Calculated properties

HSE12s predicts that barium orthosilicate in P2_1/m has a theoretical band gap of 6.23 eV.